First-principles data

| crystal | symmetry | functional | remark | enthalpy of mixing ΔH_mix from the Pmmm end members Pb4S3Se and Sn4S3Se [meV/atom] |
|---|---|---|---|---|
| Pb3SnS3Se | Pmmm | r2SCAN+SOC | doubtful: the cell and its end members may not have kept one structure | 0.752 |
| PbSn3S3Se | Pmmm | r2SCAN+SOC | doubtful: the cell and its end members may not have kept one structure | -1.582 |